We ran TPSS on CaAg4Au in R3m (remark: doubtful: it includes the strain energy of another functional's geometry) and found that its energy of mixing from CaAu5 and CaAg5 in the F-43m structure is -27.81 meV/atom.